Ta2MoB6 (space group R-3m, #166)
functional: PET-OMAD-S (machine-learned potential)
remark: doubtful: the cell and its end members may not have kept one structure
formation energy referenced to the P6/mmm phases of TaB2 and MoB2: 3.008 meV per atom